DFT results

We ran EAM (force field) on Ag3Ti4 in I4/mmm and found that its bulk modulus is 96 GPa. When NTiZr2 in Immm is calculated with PET-OMAD-S (machine-learned potential), the bulk modulus is 127 GPa. When Y6FeSn2 in P-62m is calculated with PET-OMat-S (machine-learned potential), the bulk modulus is 51 GPa. We ran GGA-PBEsol on NbWMo3 in I4mm and found that its bulk modulus is 268 GPa. We ran EAM (force field) on Mo10W in C2/m and found that its bulk modulus is 273 GPa. When AuNi6Zn5 in P2/m is calculated with GGA-PBEsol, the bulk modulus is 177 GPa. When AgKO2 in Cmcm is calculated with GGA-PBEsol, the bulk modulus is 33 GPa. When Ta4W5 in P-3m1 is calculated with EAM (force field), the bulk modulus is 249 GPa. When CRu2YZn2 in P4/mmm is calculated with GGA-PBEsol, the bulk modulus is 176 GPa. We ran PET-OMat-S (machine-learned potential) on Ca8CuNi3 in Pm and found that its bulk modulus is 25 GPa. We ran GGA-PBEsol on CrCuS3Sr in P21/m and found that its bulk modulus is 66 GPa. We ran GGA-PBEsol on InPt2Sc3 in P4/mmm and found that its bulk modulus is 90 GPa. We ran PET-OMat-S (machine-learned potential) on Al2Cu3Ni3 in P3m1 and found that its bulk modulus is 143 GPa. We ran SevenNet-l3i5 (machine-learned potential) on BaNi2Si in P63/mmc and found that its bulk modulus is 73 GPa. We ran PET-OMat-S (machine-learned potential) on BaMgSnAs2 in Cmc21 and found that its bulk modulus is 29 GPa. We ran PET-OMat-S (machine-learned potential) on AgCuAu2Sn2 in Immm and found that its bulk modulus is 83 GPa. We ran MACE-MPA-0+D3(BJ) (machine-learned potential) on ZrTeS4 in P2/m and found that its bulk modulus is 33 GPa. When Ag6Au2Rh in Immm is calculated with PET-OMat-S (machine-learned potential), the bulk modulus is 105 GPa. When Ba2CuNi3P8 in P-4m2 is calculated with PET-OMat-S (machine-learned potential), the bulk modulus is 93 GPa. We ran GGA-PBEsol on Ga3InN2Sb2 in Cm and found that its bulk modulus is 80 GPa. We ran GGA-PBEsol on SrPtTe in Cmcm and found that its bulk modulus is 68 GPa. When AsGeMgP in I212121 is calculated with GGA-PBEsol, the bulk modulus is 63 GPa. When HfTi2C in Cmmm is calculated with PET-MAD-S 1.6 (machine-learned potential), the bulk modulus is 138 GPa. When CHfN2Ti2 in P-3m1 is calculated with PET-OMAD-S (machine-learned potential), the bulk modulus is 249 GPa. We ran PET-MAD-S 1.6 (machine-learned potential) on Ca8Mg2Rh in C2/m and found that its bulk modulus is 25 GPa. When In3SSeTe2 in P-1 is calculated with PET-OMat-S (machine-learned potential), the bulk modulus is 32 GPa. We ran PET-OMAD-S (machine-learned potential) on C5Mo2Ti3 in C2/m and found that its bulk modulus is 270 GPa. We ran MACE-MPA-0 (machine-learned potential) on Nb3Co2RuSi3 in Amm2 and found that its bulk modulus is 212 GPa. We ran GGA-PBEsol on AlKSeTe in I212121 and found that its bulk modulus is 23 GPa. When B1 cadmium(II) oxide is calculated with r²SCAN, the bulk modulus is 150 GPa. Measurements on CdO (Fm-3m) find a bulk modulus of 148 GPa (monteponite, 298 K, isothermal, K' fixed at 4). When Os3RuSe4Te4 in C2/m is calculated with PET-MAD-S 1.6 (machine-learned potential), the bulk modulus is 113 GPa. We ran PET-MAD-S 1.6 (machine-learned potential) on Zr2AuAg in I4/mmm and found that its bulk modulus is 106 GPa.